compound & symmetry & case & theory & remark & result \\
\hline
4H-SiC & P63mc & B on C's site next to a vacancy of Si, on the hexagonal site of Si and the quasi-cubic site of C, net spin 2 μB at charge -1 and 1 μB at charge -2 & DD-r2SCAN & the same atoms are lower as another defect; such values missed their lab check & emission width at 0 K (hole capture at charge -2) 0.38 eV \\
elemental silicon & - & Sb–Sb complex (SbSi–SbSi), N↑ − N↓ equivalent to 0 μB at q = +2 and 1 μB at q = +1 & r2SCAN & the pair isn't bound at some charges; depends on the cell's size; such values missed their lab check & emission width at 0 K (electron capture at charge +2) 0.03 eV; emission width at 0 K (hole capture at charge +1) 0.04 eV \\